Computed values

α-AlF3(01-12) with an added AlF3 monomer, reaction Al* + 3 F* + 2 SiBr4(g) → AlFBr2(g) + 2 SiFBr3(g) at the added Al atom (originally bonded to 5 F), 1.92 nm² slab cell by rev-vdW-DF2//r2SCAN+rVV10 (remark: r2SCAN+rVV10 missed its lab check on which materials etch) -> ΔE_overall per atom removed 2.38 eV